Calculated properties

orthorhombic CsAuMgTe₂ (Cmme, no. 67), -3% equibiaxial strain in (010) by HSE06 (remark: without LO-TO splitting) => maximum zone-center phonon frequency (no LO-TO splitting) 290 cm^-1
monoclinic Y₃LuB₄ (Cm, no. 8) by MACE-MPA-0 (machine-learned potential) => V/N 18.3 Å³ per atom